compound & case & functional & remark & result \\
\hline
added fluorine atom in amorphous TiN & single-cell value, site of lowest energy, neighbors Ti (2.07 Å), Ti (2.14 Å), Ti (2.57 Å) & DFT-r2SCAN & a most stable site has a host atom moved to another place, and a lower one may have been missed; a learned potential made the glass & F vib. freq. (lowest of 3, fixed host) 164 1/cm; rigid-host ν_vib(F) for the middle of the three modes 191 1/cm; ν_max of the three F modes (host fixed) 338 1/cm \\
added fluorine atom in amorphous Ti37Al27C36 & in one cell, at the most stable site, with nearby atoms Al 1.82, Ti 2.12, Ti 2.16 Å away & DFT-r2SCAN & a learned potential made the glass & F vib. freq. (lowest of 3, fixed host) 218 1/cm; rigid-host ν_vib(F) for the middle of the three modes 282 1/cm; ν_max of the three F modes (host fixed) 423 1/cm \\
added fluorine atom in amorphous Ta36Si14N50 & in one cell, at the highest saddle of the easiest endless path, with nearby atoms Si 1.88, Ta 2.07, Si 2.16 Å away & DFT-r2SCAN & a learned potential made the glass; no mode is imaginary here, as the unstable one also moves the host & F vib. freq. (lowest of 3, fixed host) 81 1/cm; rigid-host ν_vib(F) for the middle of the three modes 407 1/cm; ν_max of the three F modes (host fixed) 553 1/cm \\
F in-diffusion saddle point at the (110)-oriented W surface & F areal density 1.8 × 10¹⁴ cm⁻², lowest-energy subsurface site no deeper than 2.15 Å ↔ lowest-energy site at 2.15–4.3 Å depth & rev-vdW-DF2 & - & F local-mode frequency, lower of two normal to the migration path, host frozen 527 1/cm; F local vibrational mode (LVM) frequency, higher of two normal to the migration path, host frozen 676 1/cm \\
F penetration TS at NiSi2(111) (Si-terminated) & 2.0 × 10¹⁴ F atoms/cm², between the preferred adsorption site and the preferred site up to 2.58 Å below the surface & rev-vdW-DF2 & a whole plane shifted sideways, so it may depend on the slab's size & F local-mode frequency, lower of two normal to the migration path, host frozen 308 1/cm; F local vibrational mode (LVM) frequency, higher of two normal to the migration path, host frozen 379 1/cm \\
subsurface interstitial F under the Al-terminated θ-CuAl2(001) surface & the most weakly bound atom of an adsorbed layer of 9.6 F atoms/nm² (7 per cell), with the others left on the surface, most stable site up to 2.15 Å deep & rev-vdW-DF2 & the layer reconstructs the surface, and other reconstructions may be lower; a whole plane shifted sideways, so it may depend on the slab's size; metastable, as a structure with a displaced host atom lies lower & frozen-host frequency of the lowest-lying of the three vibrational modes of the fluorine atom 176 1/cm; middle of three vibrational eigenfrequencies with only the F atom free to move 185 1/cm; F local vibrational mode (LVM) frequency, highest of three, host frozen 468 1/cm \\
the transition state for diffusion of F into the Si-terminated CoSi2(111) surface & the most weakly bound atom of an adsorbed layer of 10.1 F atoms/nm² (5 per cell), with the others left on the surface, between its most stable site up to 2.58 Å deep and that 2.58 to 5.16 Å deep & rev-vdW-DF2 & - & F local-mode frequency, lower of two normal to the migration path, host frozen 263 1/cm; F local vibrational mode (LVM) frequency, higher of two normal to the migration path, host frozen 512 1/cm \\
atomic F on the Cu(111) surface & 2.0 F atoms/nm², most stable site & rev-vdW-DF2 & - & frozen-host frequency of the lowest-lying of the three vibrational modes of the fluorine atom 126 1/cm; middle of three vibrational eigenfrequencies with only the F atom free to move 136 1/cm; F local vibrational mode (LVM) frequency, highest of three, host frozen 288 1/cm \\
atomic F adsorbate on the Rh(111) slab & F at 1.8 at./nm², strongest binding site & rev-vdW-DF2 & - & frozen-host frequency of the lowest-lying of the three vibrational modes of the fluorine atom 106 1/cm; middle of three vibrational eigenfrequencies with only the F atom free to move 108 1/cm; F local vibrational mode (LVM) frequency, highest of three, host frozen 325 1/cm \\
atomic F adsorbate on the Ir(111) slab & F coverage 5.2 atoms/nm² (3 per cell), most weakly bound adatom at its most stable site, the rest staying adsorbed & rev-vdW-DF2 & metastable, as a structure with another adatom moved lies lower & frozen-host frequency of the lowest-lying of the three vibrational modes of the fluorine atom 108 1/cm; middle of three vibrational eigenfrequencies with only the F atom free to move 147 1/cm; F local vibrational mode (LVM) frequency, highest of three, host frozen 531 1/cm \\
atomic F on the Si-terminated C54-TiSi2(111) surface & axes a < b < c, the most weakly bound atom of an adsorbed layer of 4.4 F atoms/nm² (3 per cell), with the others left on the surface, most stable site & rev-vdW-DF2 & the clean surface is partly reconstructed; metastable, as a structure with another adatom moved lies lower & frozen-host frequency of the lowest-lying of the three vibrational modes of the fluorine atom 46 1/cm; middle of three vibrational eigenfrequencies with only the F atom free to move 107 1/cm; F local vibrational mode (LVM) frequency, highest of three, host frozen 601 1/cm \\
the transition state for diffusion of F into the Mo(110) surface & 1.8 F atoms/nm², between its most stable site on the surface and that 2.15 to 4.3 Å deep & rev-vdW-DF2 & - & F local-mode frequency, lower of two normal to the migration path, host frozen 472 1/cm; F local vibrational mode (LVM) frequency, higher of two normal to the migration path, host frozen 644 1/cm \\
atomic F on the Ni/Si-terminated NiSi(111) surface & axes b < a < c, the most weakly bound atom of an adsorbed layer of 5.2 F atoms/nm² (4 per cell), with the others left on the surface, most stable site & rev-vdW-DF2 & - & frozen-host frequency of the lowest-lying of the three vibrational modes of the fluorine atom 96 1/cm; middle of three vibrational eigenfrequencies with only the F atom free to move 137 1/cm; F local vibrational mode (LVM) frequency, highest of three, host frozen 602 1/cm \\
F incorporated interstitially just under the mixed Al–Sc termination of Al3Sc(111) & 4 F* per cell, areal density 4.6 nm⁻², weakest-binding one moved to its minimum-energy site in the first 2.15 Å under the surface, other F* staying adsorbed & rev-vdW-DF2 & metastable, as a structure with another adatom moved lies lower & frozen-host frequency of the lowest-lying of the three vibrational modes of the fluorine atom 174 1/cm; middle of three vibrational eigenfrequencies with only the F atom free to move 268 1/cm; F local vibrational mode (LVM) frequency, highest of three, host frozen 351 1/cm \\